Computed values

Crystal  Space group  System  Functional  Remark  Result
A15 V3Si  Pm-3n  -  r2SCAN  doubtful  density of states within about 0.4 eV of the Fermi level 1.092 states/eV per atom
Be2YTaSi2  P-3m1, #164  neutral beryllium self-interstitial, 24-atom cell  PBEsol  -  density of states within about 0.4 eV of the Fermi level 0.261 states/eV per atom
TaMoS3Te  P3m1, #156  neutral tantalum self-interstitial, 24-atom cell  r2SCAN+D3(BJ)-ATM+SOC  doubtful  density of states within about 0.4 eV of the Fermi level 0.262 states/eV per atom
Ca2SnPCl3  P4/mmm, #123  -  PBEsol  -  density of states within about 0.4 eV of the Fermi level 0.116 states/eV per atom
Hf6CN5  P2/m, #10  antimony substituting for hafnium (site 2 of 4), 16.7% Sb  LDA  -  density of states within about 0.4 eV of the Fermi level 0.271 states/eV per atom
HfZrSn2Se8  -  2D form  PBE  -  density of states within about 0.4 eV of the Fermi level 0.209 states/eV per atom
L21 TiFe2Sn  -  neutral tin antisite on the titanium site, 32-atom cell  r2SCAN  -  density of states within about 0.4 eV of the Fermi level 0.319 states/eV per atom
HfZrAl6  Cmcm, #63  -  SCAN  -  density of states within about 0.4 eV of the Fermi level 0.281 states/eV per atom
α-Ti3C2Si  -  phosphorus substituting for carbon, 1 in 16  PBEsol  -  density of states within about 0.4 eV of the Fermi level 0.320 states/eV per atom
Be5Hf  P6/mmm  -  r2SCAN  -  density of states within about 0.4 eV of the Fermi level 0.210 states/eV per atom
Na2Re2AsP  P4mm, #99  under +3% of biaxial strain in the (001) plane  optB88-vdW  -  density of states within about 0.4 eV of the Fermi level 0.574 states/eV per atom
TiNbS4  Cmmm, #65  nitrogen substituting for sulfur (next to 2 Nb and 1 Ti), 1 in 16  r2SCAN  -  density of states within about 0.4 eV of the Fermi level 0.366 states/eV per atom
ZrNi4Zn  F-43m  neutral Zr-on-Zn antisite, 24-atom cell  PBEsol  -  density of states within about 0.4 eV of the Fermi level 0.711 states/eV per atom
CoNi3Si8  Cmmm  neutral Si vacancy (next to 2 Co, 2 Ni and 6 Si), 24-atom cell  r2SCAN  -  density of states within about 0.4 eV of the Fermi level 0.243 states/eV per atom
Ni2Si  Fmmm  -  PBEsol  -  density of states within about 0.4 eV of the Fermi level 0.474 states/eV per atom
Fe6AlInC2  Fm-3m, #225  hafnium substituting for iron, 8.33% Hf  r2SCAN+rVV10  -  density of states within about 0.4 eV of the Fermi level 0.633 states/eV per atom; spin polarisation near the Fermi level -46.88 %; net spin moment of the cell 23.86 μB; largest spin moment on one atom 2.306 μB
Zr2Mo2C3Si  P6_3mc, #186  aluminum substituting for silicon, 25% Al  r2SCAN+D3(BJ)-ATM  -  density of states within about 0.4 eV of the Fermi level 0.348 states/eV per atom
AuAg  R-3m, #166  neutral silver antisite on the gold site, 32-atom cell  PBE  doubtful  density of states within about 0.4 eV of the Fermi level 0.282 states/eV per atom
Ti3NbC2  Imm2, #44  neutral titanium vacancy defect (site 1 of 3), 24-atom cell  r2SCAN  -  density of states within about 0.4 eV of the Fermi level 0.545 states/eV per atom
TaNb4N5  P-6m2, #187  carbon substituting for nitrogen (site 3 of 3), 20% C  r2SCAN+SOC  -  density of states within about 0.4 eV of the Fermi level 0.305 states/eV per atom
YSc2N3  P-3m1  -  rev-vdW-DF2  -  density of states within about 0.4 eV of the Fermi level 0.037 states/eV per atom
In5GaAs6  Amm2, #38  neutral indium vacancy defect (next to 6 As, 1 Ga and 1 In), 24-atom cell  PBEsol  -  density of states within about 0.4 eV of the Fermi level 0.349 states/eV per atom
LiPd2Sb  Fm-3m, #225  neutral lithium antisite on the palladium site, 32-atom cell  PBE  -  density of states within about 0.4 eV of the Fermi level 0.426 states/eV per atom
Cu7AuAg4Sn4  P-43m, #215  -  PBEsol  -  density of states within about 0.4 eV of the Fermi level 0.226 states/eV per atom